First-principles data

With r2SCAN meta-GGA, we obtain for HoInPt (space group P6̄2m) a volume of 21.4 Å³/atom.

With r2SCAN+rVV10, we obtain for Ba2CdB6O12 (space group R-3) a volume of 11.9 Å³/atom.